First-principles data

crystal; functional; relaxation energy (1st e⁻) [eV]; E_opt of the first trapped electron [eV]; effective electron correlation energy U [eV]
fourfold vacancy beside Al in polar HfO2 at Δμ(O) = −3 eV; HSE; 1.29; 3.34; 0.208